Calculated properties

Within PBEsol, SnAsSe₂ (P2₁/m) is found to have a mean distance from the As site to its 8 nearest neighbours of 2.981 Å.